PET-MAD-S 1.6 (machine-learned potential) predicts that 4H-silicon carbide (space group P63mc) ((10-10) in-plane biaxial strain of +1%) has an energy relative to the unstrained cell of 3.090 meV/atom and a mean in-plane stress, positive in tension of 4.813 GPa.

r2SCAN meta-GGA predicts that CaC2-type strontium dicarbide ((110) in-plane biaxial strain of -2.4%) has an energy relative to the unstrained cell of 11.79 meV/atom and a mean in-plane stress, positive in tension of -4.333 GPa.

r2SCAN meta-GGA predicts that trigonal AlBP2 (space group P3m1) (ε_[11-20] = -2%, uniaxial) has an energy relative to the unstrained cell of 4.095 meV/atom and a uniaxial stress, positive in tension of -4.112 GPa.

r²SCAN+D3(BJ) gives monoclinic InCl2Br (space group C2/m) (under +1.5% shear between [010] and [001]) an energy relative to the unstrained cell of 0.156 meV/atom and a shear stress of 0.118 GPa.

SevenNet-l3i5 (machine-learned potential) gives anti-CdI2-type dititanium oxide (space group P-3m1) (ε_[1-100] = -2%, uniaxial) an energy relative to the unstrained cell of 4.185 meV/atom and a uniaxial stress, positive in tension of -5.380 GPa.

CHGNet 0.3.0 (machine-learned potential) predicts that CsSrH2F (space group P4/mmm) (+2% biaxial strain in the (001) plane) has an energy relative to the unstrained cell of 2.343 meV/atom and a mean in-plane stress, positive in tension of 0.861 GPa.

DFT-LDA gives monoclinic Sr2ZnO2Br2 (space group C2/m) ((100) in-plane biaxial strain of -0.5%) an energy relative to the unstrained cell of 0.260 meV/atom and a mean in-plane stress, positive in tension of -0.419 GPa.

SCAN gives monoclinic MgPbSn2Te4 (space group P2/m) (under biaxial strain of +4.5% in the (001) plane, other dimensions fixed) an energy relative to the unstrained cell of 35.41 meV/atom and a mean in-plane stress, positive in tension of 3.691 GPa.

optB88-vdW gives hexagonal InBiO2 (space group P63/mmc) ((11-20) in-plane biaxial strain of -3.6%) (remark: doubtful) an energy relative to the unstrained cell of 30.58 meV/atom.

DFT-LDA predicts that rhombohedral MgBiO3 (space group R-3) ((10-10) in-plane biaxial strain of -2%) has an energy relative to the unstrained cell of 8.027 meV/atom and a mean in-plane stress, positive in tension of -4.702 GPa.

PET-MAD-S 1.6 (machine-learned potential) gives trigonal ordered Sn0.0625Ge0.75Si0.1875 (space group P3m1) ((0001) in-plane biaxial strain of -1.5%) an energy relative to the unstrained cell of 4.905 meV/atom and a mean in-plane stress, positive in tension of -2.330 GPa.

rVV10 predicts that trigonal Na2CdSTe (space group P3m1) (under +2.25% shear between [1-100] and [0001]) has an energy relative to the unstrained cell of 0.591 meV/atom and a shear stress of 0.317 GPa.

EAM (force field) gives Co2FeAl (space group Fm-3m) (-3.6% uniaxial strain along [001]) an energy relative to the unstrained cell of 5.300 meV/atom and a uniaxial stress, positive in tension of -3.818 GPa.

PET-OMAD-S+D3(BJ) (machine-learned potential) gives chalcopyrite CuBSe2 (ε_[001] = -1.5%, uniaxial) an energy relative to the unstrained cell of 0.861 meV/atom and a uniaxial stress, positive in tension of -1.150 GPa.

SevenNet-0+D3(BJ) (machine-learned potential) predicts that tetragonal Ba2HfS4 (space group I4/mmm) ((001) in-plane biaxial strain of -1.5%) has an energy relative to the unstrained cell of 4.916 meV/atom and a mean in-plane stress, positive in tension of -1.997 GPa.

r2SCAN meta-GGA gives FeAsTe (space group P21/c) (-3% uniaxial strain along [010]) an energy relative to the unstrained cell of 14.94 meV/atom and a uniaxial stress, positive in tension of -9.145 GPa.

rigid-ion Morse (force field) predicts that orthorhombic SrZn2O3 (space group Immm) (under biaxial strain of -4.5% in the (001) plane, other dimensions fixed) has an energy relative to the unstrained cell of 48.51 meV/atom and a mean in-plane stress, positive in tension of -16.29 GPa.

PET-OMAD-S (machine-learned potential) gives tetragonal PtAu4 (space group I4/m) ((100) in-plane biaxial strain of +0.75%) an energy relative to the unstrained cell of 0.498 meV/atom and a mean in-plane stress, positive in tension of 0.657 GPa.

DFT-LDA gives tetragonal Si3GeSn2 (space group I-4m2) (under biaxial strain of +3% in the (001) plane, other dimensions fixed) an energy relative to the unstrained cell of 19.88 meV/atom and a mean in-plane stress, positive in tension of 4.152 GPa.

DFT (PBEsol) gives trigonal magnesium orthosilicate (space group P-3m1) (ε_[11-20] = +1.2%, uniaxial) an energy relative to the unstrained cell of 0.609 meV/atom and a uniaxial stress, positive in tension of 1.533 GPa.

DFT (PBEsol) gives monoclinic HfTiRuPtSb2 (space group Cc) (ε_[010] = +1.6%, uniaxial) an energy relative to the unstrained cell of 2.701 meV/atom and a uniaxial stress, positive in tension of 2.751 GPa.

r2SCAN meta-GGA predicts that In4GaAs4Sb (space group I-4m2) (+1.5% biaxial strain in the (001) plane) has an energy relative to the unstrained cell of 3.060 meV/atom and a mean in-plane stress, positive in tension of 1.129 GPa.

r²SCAN+SOC gives Hf2Ge (space group I4/mcm) (-2% biaxial strain in the (001) plane) (remark: doubtful) an energy relative to the unstrained cell of 15.61 meV/atom.

HSE12s gives rhombohedral ordered Cd0.2Hg0.8Se0.2Te0.8 (space group R3m) (under biaxial strain of +4.5% in the (11-20) plane, other dimensions fixed) an energy relative to the unstrained cell of 37.23 meV/atom and a mean in-plane stress, positive in tension of 3.315 GPa.